Computed values

DFT-r2SCAN gives Ba_Sr in SrPdAgSi2 (space group I-4m2) (1 in 5) a lattice constant a of 4.410 Å, a lattice constant c of 10.04 Å, a mean distance from the doped site to its 16 nearest neighbours of 3.365 Å and a change in volume per atom of 1.590 %.

DFT-r2SCAN gives the Sr2TaO4(100) surface (space group I4/mmm) (6.0 Å film) a work function of 2.6 eV.

DFT-r2SCAN predicts that In_Si (site 2 of 5) in SnSi5C6 (space group Cm) (1 in 15) has a substitution energy of 3.3 eV.

SOGGA predicts that Mo_Ti in TiS (space group P-6m2) (1 in 18) has a density of states within about 0.4 eV of the Fermi level of 0.392 states/eV per atom.

r2SCAN+rVV10 gives neutral Co_Hf in HfRh2Co (space group P4/mmm) (32-atom cell) a density of states within about 0.4 eV of the Fermi level of 0.661 states/eV per atom, a spin polarisation near the Fermi level of -40.77 %, a net spin moment of the cell of 23.31 μB and a largest spin moment on one atom of 2.296 μB.

DFT-r2SCAN predicts that MoGa2SbO8 (space group Cmmm) (remark: not the ground state; doubtful: two programs disagree under PBEsol) has a net magnetic moment of 0.1 μB/atom.

MS0 gives Co6Mg3AlSi2 (space group Immm) a density of states within about 0.4 eV of the Fermi level of 0.206 states/eV per atom and an energy of mixing from Co2MgSi and Co2MgAl in the Fm-3m structure of -26.16 meV/atom.

DFT-PBEsol gives the SrTiSb2(11-20) surface (space group R-3m) (6.2 Å film) a work function of 3.5 eV.